Calculated properties

* bare Ru(0001) versus amorphous SiO2 with 4.1 OH per nm², initial uptake of (ethylcyclopentadienyl)(pyrrolyl)ruthenium after the inhibitor aniline (100 Pa; a full layer wherever it stays), precursor at 10 Pa: transition-state theory on r2SCAN+rVV10 (no better than guessing on published processes) (remark: this method missed its lab check on sticking probabilities; first steps on ideal surfaces, not a film's selectivity; one patch of a glass that a learned potential made; the slab has a lower form; this approach missed its lab check on selectivity; uptake on Ru(0001) may be too high; uptake on SiO2 is rough) log10 of the uptake selectivity for Ru(0001) over SiO2 (ratio of rates) at 250 °C 5.8, log10 of the uptake selectivity for Ru(0001) over SiO2 (ratio of rates) at 350 °C 4.9